According to GGA-PBEsol, the band of the umbrella of CH3 bonded to N (mixed with the antisymmetric deformation of CH3 bonded to N; 4 modes per cell) at the reacting site before the step O-H* + O-Hf(NEtMe)3* → (O)2Hf(NEtMe)2* + HNEtMe (earlier: Hf(NEtMe)4 binds at O-H and loses NEtMe as HNEtMe) on amorphous SiO2 with 4.1 OH per nm² (1.5 nm² cell) (remark: not checked against measurements; one small patch, and a learned potential made the glass; rough, from few k-points) has an infrared intensity (per cell, summed over both in-plane directions) of 14 km/mol.

According to HSE, a carbon atom occupying an oxygen lattice site in wurtzite ZnO (charge +1, spin 3/2, about C3v symmetry, nucleus: Zn with 3 O at 1.93 Å and 1 C at 2.17 Å, 2.17 Å from the atom with the most spin) (remark: this charge is never the stable one; the isotropic part lacks core polarization) has an isotropic ⁶⁷Zn hyperfine coupling a of -4.09 MHz and an axial ⁶⁷Zn hyperfine coupling b (A∥ = a + 2b) of 4.13 MHz.

At the r²SCAN level, the (101) head-to-tail 90° domain wall in ferroelectric orthorhombic HfO2 (Pca21) (a twin that exchanges a and c, by the operation (c,b,a)) (remark: not checked against measurements) shows a wall energy of 441.4 mJ/m², a barrier for the whole wall to move one step (with oxygen staying in its cation tetrahedron) of 196.2 mJ/m² and a change in polarization across the wall (with oxygen staying in its cation tetrahedron) of 72.3 μC/cm².

According to RPBE//r2SCAN+rVV10, the etch step (*N)2SiF2 + HF(g) → (*N)SiF3 + *NH (HF breaking the Si-N back bond, with a neighbouring group of the surface as the proton's relay; once the site has reacted with 1 HF; the site also has a dative bond to *NH) on a-Si3N4 surface at coverages of 4.3 nm⁻² for NH2 and 4.3 nm⁻² for NH (at the Si that starts bonded to F at 1.64, F at 1.68, N at 1.86, N at 1.96 and N at 1.97 Å, whose 1.86 Å bond breaks, 1.16 nm² cell) (remark: r2SCAN+rVV10 missed its lab check on barriers; its edge-sharing tetrahedra may be unusually reactive; one patch of a glass that a learned potential made; one site of one small amorphous model; other bonds change too; the surface is metastable, as it has a lower form) has a reverse barrier of 4.11 eV.

According to LDA on r2SCAN+rVV10 geometries, a tetragonal P4mm KNbO3(001) slab between two Co-terminated CoAl(001) contacts held at the same potential (KO-terminated film of 17 cation planes, CoAl electrodes (CsCl structure) coherently strained to the film, sharp interfaces, monodomain) (remark: the same calculation in r2SCAN+rVV10 missed its lab check; sensitive to spin; carriers spilled into the film in r2SCAN+rVV10, so barriers and fields reflect a pinned band edge, not the interface; includes any change in the interface's bonding) has a change in the electron barrier on polarization switching (pointing away from the electrode minus toward it) of 0.64 eV.

At the transition-state theory on rev-vdW-DF2//r2SCAN+rVV10 level, MoOCl4 adsorbed on a full inhibitor layer of ethanol (bound by EtOH → C2H5O* + ½ H2; 6.7 per nm²) on bare TiN(100) (1.78 nm² cell) (remark: not checked against measurements; each molecule is taken to wait as the bound ion; the adsorbed precursor is ionized, so this holds only at about one per cell; with estimated vibrations) shows a Arrhenius activation energy of molecular desorption (400 °C) of 1.26 eV, a log10 of the rate constant of molecular desorption in s⁻¹ (250 °C) of 4.4, a log10 of the rate constant of molecular desorption in s⁻¹ (400 °C) of 7.1 and a log10 of the rate constant of molecular desorption in s⁻¹ (550 °C) of 8.8.

According to HSE06 on r2SCAN+rVV10 geometries, Ca-Ti co-doped h-BN-like GaN (4.17% Ca, 4.17% Ti of cation sites), constrained to be planar (fully relaxed, single Ga44Ca2Ti2N48 SQS) (remark: not checked against measurements) has a highest filled level relative to the wurtzite phase's (aligned at the anions) of 0.54 eV and a lowest empty level relative to the wurtzite phase's (aligned at the anions) of -0.01 eV.

According to r²SCAN, a rocksalt (RS) GaN supercell with 6.25 substitutional Zn atoms per 100 cation sites and 2.08 compensating vacancies per 100 N sites (fully relaxed, single Ga45Zn3N47 SQS) (remark: the same calculation in r2SCAN+rVV10 missed its lab check) has an energy relative to the wurtzite phase of 854.8 meV per formula unit.

At the r2SCAN+rVV10 level, an isolated Al2O3(001) slab of 6 cation layers built from the θ phase (C2/m) (clean surfaces, biaxial strain ε = -2%, indices of the 11.8 × 2.9 × 5.6 Å bulk cell) (remark: not checked against measurements) shows a surface energy (mean of both faces, relative to the equally strained crystal) of 2.52 J/m2, an energy relative to the bulk α (corundum, R-3c) phase without strain of 532.1 meV per cation, an energy of the equally strained crystal that it was cut from relative to the bulk α (corundum, R-3c) phase without strain of 101.8 meV per cation and a magnitude of the difference between its faces' vacuum levels of 0.00 eV.

At the r2SCAN with semicore states level, an In atom (bonded to 5 O at 2.07 to 2.22 Å) in non-crystalline In–Ga–Zn oxide with [In]:[Ga]:[Zn] = 1:1:2 (non-defective cell, melt-quench realization 3) (remark: such values missed their lab check, which had only other elements; a learned potential made the glass) shows a quadrupole coupling C_Q of ¹¹⁵In of -182 MHz.

According to r2SCAN+rVV10, the etch step (*Si)2(*SiH)SnH + HCl(g) → (*Si)2SnHCl + *SiH2 (HCl breaking the Sn-Si dimer bond; Sn in place of the reacting Si atom) on silicon (100) surface in the 2×1 reconstruction with one hydrogen atom at each end of every dimer (supercell cross-section 1.18 nm²) has a Sn-Cl distance at the transition state (a bond that the reaction forms) of 3.09 Å, a Si-H distance at the transition state (a bond that the reaction forms) of 1.69 Å, a Cl-H distance at the transition state (a bond that the reaction breaks) of 1.83 Å, a Sn-Si distance at the transition state (a bond that the reaction breaks) of 3.12 Å and a lower bound on the transition state's imaginary frequency of 734 cm-1.

At the HSE06 on r2SCAN geometries level, a Ga atom (bonded to 4 O and 1 H; to 4 O without the defect; 1.74 Å from the defect) at an O vacancy holding one H (charge -1; as H on metal; the missing O was bonded to 2 Ga and 1 Zn; nearest metals Ga at 1.9 Å, Zn at 2.1 Å, Ga at 2.7 Å, Ga at 3.1 Å and Zn at 3.4 Å) in InGaZnO4 in the amorphous phase (remark: such values missed their lab check; a learned potential made the glass; it may ionize in a larger cell; metals trap two of the electrons, and in HSE06 such forms are almost never as stable as charge +1) shows a quadrupole coupling C_Q of ⁷¹Ga of 17.8 MHz.

At the RPBE//rev-vdW-DF2 level, the reaction Ru(CH3)Cp(CO)2* + O* → Ru(CH3)Cp(CO)* + CO2* on Ru(0001) (remark: this method puts whole depositions too far uphill) shows a reaction energy (each species adsorbed separately) of 0.70 eV.

At the r2SCAN+rVV10 level, the reaction Si-H + H2O → Si-OH + H2 of one molecule with one Si-H bond in hydrogenated amorphous SiCN with 21 atomic percent hydrogen (simulated as Si46N32C26H28) (for a representative 1.48 Å bond between the Si under attack (bound to 1 H, 1 N, 2 C) and the leaving-group H (bound to 1 Si)) (remark: barely checked against measurements; the glass is a bond-switching model; this glass's gap and easiest reactions may be those of defects; probably about 0.2 eV too low, to judge by coupled cluster on molecules) shows a transition-state energy (relative to the free gas and the empty glass) of 1.22 eV and an activation barrier (from the molecule's lowest state beside the bond) of 1.73 eV.

At the r2SCAN + Boltzmann transport with a constant mean free path level, Li2PdSb (F-43m) (r2SCAN-optimized geometry) (remark: this method missed its lab check) shows an ordinary weak-field Hall coefficient at 295 K (negative if electron-like) of 2.55 ×10⁻¹⁰ m³/C.

At the HSE06 on r2SCAN geometries level, a Zn atom (bonded to 4 O; 3.28 Å from the defect) at an O vacancy holding one H (charge -1; as H on metal; the missing O was bonded to 2 Ga and 2 Zn; nearest metals Ga at 1.3 Å, Zn at 1.8 Å, Zn at 2.0 Å, Zn at 3.1 Å and Ga at 3.6 Å) in non-crystalline In–Ga–Zn oxide with [In]:[Ga]:[Zn] = 1:3:6 (remark: such values missed their lab check; a learned potential made the glass; metals trap two of the electrons, and in HSE06 such forms are almost never as stable as charge +1; includes a lasting rearrangement of the glass) shows a quadrupole coupling C_Q of ⁶⁷Zn of 10.7 MHz.

According to LC-ωPBE-D3(BJ)/SMD//B3LYP-D4, Si(OH)3-OSiH3 + NH2OH(aq) (Si–O cleavage, attack via the etchant's O, SiO2 cluster model) (explicit solvation by 3 further H2O, 1 mol dm⁻³ etchant, by an associative mechanism) (remark: this method missed its lab check) has a Gibbs energy of the reactant complex relative to the separated reactants (25 °C) of 15.8 kJ/mol, a Gibbs energy of the first transition state relative to the separated reactants (Si-O forms, 25 °C) of 50.0 kJ/mol, a Gibbs energy of the first intermediate relative to the separated reactants (adduct, 25 °C) of 35.4 kJ/mol, a Gibbs energy of the second intermediate relative to the separated reactants (adduct, 25 °C) of 88.5 kJ/mol and a Gibbs energy of the product complex relative to the separated reactants (25 °C) of 44.7 kJ/mol.

At the r2SCAN + transition-state theory level, O-vacancy defect in a-In-Ga-Zn-O of metal composition In:Ga:Zn = 3:2:1 (atomic) (174-atom cell, configuration 5) (remark: a learned potential made the glass; not checked against measurements) shows a log10 of the defect's diffusivity in cm²/s (charge +2, at 100 °C) of -18.0, a log10 of the defect's diffusivity in cm²/s (charge +2, at 200 °C) of -14.6, a log10 of the defect's diffusivity in cm²/s (charge +2, at 300 °C) of -12.4 and a log10 of the defect's diffusivity in cm²/s (charge +2, at 400 °C) of -10.9.

At the r²SCAN level, an unsupported (110) film with a thickness of 1.78 nm, made of Mo (Im-3m) (8 monolayers) (remark: not checked against measurements) shows an excess energy over the bulk crystal (0 K) of 0.334 eV/atom and an excess energy per nominal surface area (0 K) of 3.04 J/m².

According to transition-state theory on RPBE with r2SCAN+rVV10's prefactor, a single Ru adatom at a close-packed step of W(110) (remark: the same calculation in r2SCAN+rVV10 missed its lab check on barriers; the prefactor is assumed, and may be tenfold off) has a rate per path of descending the step by exchange (25 °C) of 1.5e-14 s⁻¹, a rate per path of descending the step by exchange (100 °C) of 2.6e-09 s⁻¹, a rate per path of descending the step by exchange (250 °C) of 0.0025 s⁻¹ and a rate per path of descending the step by exchange (400 °C) of 5.2 s⁻¹.

According to PBEsol on rescaled r2SCAN geometries, an unsupported (10-10) film with a thickness of 1.12 nm, made of MoP (P-6m2) (8 atomic layers thick, different top and bottom surfaces, ordered adsorption of Cl (9.7 atoms/nm²) on the P-terminated top only, conduction along [1-210] at 300 K) (remark: not checked against measurements; the adsorbed atoms are so close that they probably repel and overlap) has a ballistic conductance per width of 7.72 G₀/nm, a ballistic conductance per cross-sectional area of 0.537 ×10¹⁵ S/m², a ratio to the bulk's ballistic conductance per area of 0.856, a ratio to the bulk's conductivity (at the same constant relaxation time) of 0.586 and a ratio to the clean film's ballistic conductance (along the same crystal direction) of 0.951.

At the transition-state theory on r2SCAN+rVV10 (no better than guessing on published processes) level, the initial uptake of MoOCl4 after the inhibitor 3-hexyne (100 Pa; a full layer wherever it stays) on clean W(110) surface versus an a-SiO2 surface with 4.1 OH groups per nm² (precursor partial pressure 10 Pa) (remark: this method missed its lab check on sticking probabilities; first steps on ideal surfaces, not a film's selectivity; one patch of a glass that a learned potential made; the limits are for a further step that takes 1 s or no time; the slab has a lower form; this approach missed its lab check on selectivity; uptake on W(110) is rough) shows a lower limit of log10 of the uptake rate on W(110) over that on SiO2 (250 °C) of -2.9, a lower limit of log10 of the uptake rate on W(110) over that on SiO2 (400 °C) of -5.5, a lower limit of log10 of the uptake rate on W(110) over that on SiO2 (550 °C) of -6.9, a upper limit of log10 of the uptake rate on W(110) over that on SiO2 (250 °C) of 1.2, a upper limit of log10 of the uptake rate on W(110) over that on SiO2 (400 °C) of -0.5 and a upper limit of log10 of the uptake rate on W(110) over that on SiO2 (550 °C) of -0.4.

At the rev-vdW-DF2//r2SCAN+rVV10 level, SiHCl3 adsorbed on Si0.5Ge0.5(100)-(2×1), with one Cl on each dimer atom (1.22 nm² cell) (remark: not checked against measurements; one random arrangement of the alloy) shows a molecular adsorption energy (negative if bound) of -0.25 eV.

According to RPBE on r2SCAN+rVV10 geometries, single Ta atom on suspended single-layer GaS with one V_S in the top face (remark: the same calculation in r2SCAN+rVV10 missed its lab check; the top is a crossing of two electronic states) has an energy relative to the free atom (at the transition state for passing through) of -1.64 eV and an energy relative to an adatom on the pristine sheet (at the transition state for passing through) of 0.73 eV.